{"formula": "AsS₃Sr", "sg": "No. 14", "xc": "r2SCAN+rVV10", "minimum As–S interatomic distance [angstrom]": 2.14, "minimum Sr–S interatomic distance [angstrom]": 3.05}